Simulation summary

Pb2Sc2O5 (P4/mmm) was studied in r2SCAN meta-GGA, where its formation energy equals -2.49 eV/atom.